Calculated properties

compound	space group	functional	enthalpy of formation [eV/atom]
BaGa4O7	P6_3/m, #176	DFT (r2SCAN)	-2.3